rVV10 run on (110) Rb2PtH6 surface (Fm-3m), 8.9 Å film finished: EA = 1.80 eV
HSE run on Pb3CdSSe3, freestanding sheet (remark: doubtful) finished: EA = 3.19 eV
HISS run on PbSnTe2, (11-20) film, about 9 Å thick ({110} on the underlying cubic axes) finished: EA = 3.83 eV
N12 run on InSb3Se6 (P21/m), (010) surface, 6.1 Å film finished: EA = 4.11 eV